Task: estimate the r2SCAN result for Ca3 Na1 O6 Ru1 (R-3c).
Answer: ρ_calc 4.15 g/cm³, energy relative to competing phases -27 meV per atom and cohesive energy 5.25 eV per atom